First-principles data

crystal & symmetry & system & functional & remark & result & observed \\
\hline
InCu$_{10}$La & #47 & neutral vacancy on the Cu sublattice (V$_{\mathrm{Cu}}$) (site 5 of 5), 24-atom simulation cell & PBEsol & - & N(E) within ~0.4 eV of E$_{F}$ 0.415 states/eV per atom & - \\
Ni$_{2}$Fe & #189 & neutral interstitial H (H$_{\mathrm{i}}$), 27-atom simulation cell & BEEF-vdW & - & N(E) within ~0.4 eV of E$_{F}$ 0.904 states/eV per atom; spin polarisation in the vicinity of the Fermi level -51.59 %; M$_{tot}$ per cell 34.62 μ_B; highest spin magnetic moment among all atomic sites 2.724 μ_B & - \\
BaAgInP2 & C2/m & (110) surface, 8.1 Å film & HSE06 & - & E$_{vac}$ − E$_{VBM}$ 3.70 eV & - \\
ScKS$_{2}$ (11$\bar{2}$0) surface & #166 & 3.8-Å-thick slab & HSE06 & - & conduction band minimum below the vacuum level 2.06 eV & - \\
VNbC & #12 & - & HSE06 & doubtful: it includes the strain energy of another functional's geometry & formation energy -0.55 eV per atom & - \\
BiAgAuSe$_{3}$ & #11 & - & PBEsol & - & lattice parameter a 7.954 Å; b-axis lattice constant 4.096 Å; unit-cell parameter c 8.892 Å; calculated density 8.711 g/cc; mean nearest-neighbour distance 2.630 Å; lattice parameter β (conventional cell) 98.90 ° & - \\
Y$_{2}$BaS$_{3}$ & #164 & - & HSE06 & doubtful: it includes the strain energy of another functional's geometry & formation energy -2.22 eV per atom & - \\
HfMoNb & P4/nmm & - & r2SCAN & - & lattice parameter a 3.280 Å; unit-cell parameter c 10.25 Å; calculated density 11.06 g/cc; mean nearest-neighbour distance 2.790 Å; mean interatomic distance between molybdenum and its 13 nearest neighbouring atoms 2.987 Å & - \\
Co$_{2}$Rh$_{3}$Ru$_{3}$ & #166 & - & PBEsol & - & N(E) within ~0.2 eV of E$_{F}$ 1.294 states/eV per atom; spin polarisation in the vicinity of the Fermi level -6.76 %; shear modulus (VRH average) 164.6 GPa; Hill-averaged Young's modulus 414.1 GPa; elastic stiffness coefficient c$_{11}$ 550.3 GPa; elastic stiffness coefficient c$_{12}$ 181.2 GPa & - \\
Sn$_{2}$Ni$_{2}$Cu$_{3}$Ag (11$\bar{2}$0) surface & #166 & 8.6-Å-thick slab & PBEsol & - & work function φ 4.58 eV & - \\
monoclinic TaHfS2Se2 & P2/m, no. 10 & - & rev-vdW-DF2 & - & calculated energy gap 0.00 eV & - \\
Ti6Al3C2N & P6322 & - & r2SCAN & - & volume per atom 13.6 Å^3/atom & - \\
Ni$_{2}$CaP$_{4}$ & #70 & - & r2SCAN & - & lattice parameter a 5.133 Å; b-axis lattice constant 9.253 Å; unit-cell parameter c 19.02 Å; calculated density 4.138 g/cc; mean nearest-neighbour distance 2.312 Å; separation of the closest pair of atoms 2.188 Å & - \\
Pb$_{2}$Pd$_{6}$Sc & #189 & - & HISS & - & N(E) within ~0.4 eV of E$_{F}$ 0.205 states/eV per atom & - \\
Mg2ZrRh & F-43m & neutral Rh vacancy, 32-atom cell & HSE06 & - & N(E) within ~0.4 eV of E$_{F}$ 0.618 states/eV per atom & - \\
A15 IrTi$_{3}$ & #223 & - & PBEsol & - & N(E) within ~0.4 eV of E$_{F}$ 1.306 states/eV per atom & - \\
ordered Mg$_{0.5}$Cd$_{0.25}$Hg$_{0.25}$Te$_{0.5}$Se$_{0.5}$ & #1 & - & r2SCAN & - & conduction-band effective mass 0.15 mₑ & - \\
Mo3Se4 & R-3 & B substituting for Se (3-fold site), 1 in 16 & LDA & - & calculated gap between the highest occupied and lowest unoccupied levels 0.000 eV & - \\
ordered YIr$_{2}$Ge$_{1.5}$Si$_{0.5}$ & #115 & neutral vacancy on the Si sublattice (V$_{\mathrm{Si}}$), 40-atom supercell, referenced to the pure elements & r2SCAN & - & ΔE$_{f}$ 2.19 eV & - \\
Pt$_{3}$Si (010) surface & #12 & 7.8-Å-thick slab & PET-OMat-S (machine-learned potential) & - & surface energy per unit area 1.51 J/m^2 & - \\
alpha-Ge$_{3}$N$_{4}$ & - & Nb atom occupying a Ge lattice site (Nb$_{\mathrm{Ge}}$) (site 2 of 2), substitution level 1/12 & LDA & doubtful: it includes the strain energy of another functional's geometry & substitution energy E$_{sub}$ 0.22 eV & - \\
Ti2SbTe2 & R-3m & sheet, 2 layers & r2SCAN+D3(BJ) & - & cleaving energy 0.49 J/m^2 & - \\
AlCsSe$_{2}$ (001) surface & #15 & 11.1-Å-thick slab & PBEsol & - & E$_{vac}$ − E$_{VBM}$ 5.20 eV & - \\
GaAgS$_{2}$ & #156 & - & r2SCAN & - & bulk modulus B 82 GPa & GaAgS2 (chalcopyrite, I-42d): bulk modulus 67 GPa \\